HSE06 predicts that TaNb2Si2 (P4/mbm) has a volume of 15.6 Å³ per atom. r2SCAN gives As2 Ba1 Ge1 O8 (#12) (-0.5% biaxial strain in the (001) plane) (remark: without LO-TO splitting) a top zone-centre optical mode of 938 cm-1. PET-OMat-S (machine-learned potential) gives Co1 Ir1 Rh1 W1 (#119) an elastic stiffness c44 of 183.4 GPa, a Poisson's ratio (Voigt–Reuss–Hill average) of 0.265, a longitudinal wave velocity of the polycrystalline aggregate of 5.345 km/s, a transverse sound velocity vt of the polycrystalline aggregate of 3.021 km/s and a Debye temperature (elastic) of 416.7 K. PBEsol predicts that Y1 Zn2 Zr1 (#225) has a volume of 19.7 Å³ per atom. r2SCAN gives In1 Rh2 Ti1 (#225) (on the lattice of MgRh2In) a lowest zone-center optical phonon frequency (negative if imaginary) of 142.2 cm-1. HSE06 gives Ge2 P4 Si1 (#227) a theoretical energy gap of 0.00 eV. HSE12s gives Rh1 Zr1 (#62) a theoretical energy gap of 0.00 eV. Experimentally, Rh1 Zr1 (phase not stated) has a band gap of 0 eV (a metal, no gap). B1WC gives Na2 S3 Se1 Sn1 Zn1 (#8) a theoretical smallest direct gap of 2.185 eV. r2SCAN+rVV10 predicts that C3 Hf1 Nb1 Ta1 (#99) has a near-Fermi-level density of states (DOS, window half-width ≈ 0.4 eV) of 0.288 states/eV per atom. WC predicts that Ni3 Ta1 (#221) has a theoretical energy gap of 0.00 eV. vdW-DF2 gives HfZr3V4Ge4 (I4mm) a volume of 17.9 Å³ per atom. r2SCAN gives Bi3 Sc4 Te1 (#65) a unit-cell parameter a of 8.456 Å, a b of 11.96 Å, a c-axis lattice parameter of 4.228 Å, a density of 7.256 g/cm^3, a mean nearest-neighbour distance of 2.983 Å and an average distance d_avg from Bi to the 6 nearest atoms of 2.985 Å.